Computed values

Crystal, Space group, Case, Theory, Result
beta-strontium orthosilicate, P2_1/c, "Mg-on-Sr substitution (17-fold site), 1 out of 16", HSE, a 5.656 angstrom; cell parameter along the b axis 7.127 angstrom; lattice parameter c 10.98 angstrom; mean nearest-neighbor distance d_NN of the dopant site 1.939 angstrom; relative variation of the volume per atom -0.633 %
Au5CuBi4 intermetallic, I4, "(1 1 0) surface, 18.2 Å slab", r²SCAN, electron work function 4.32 eV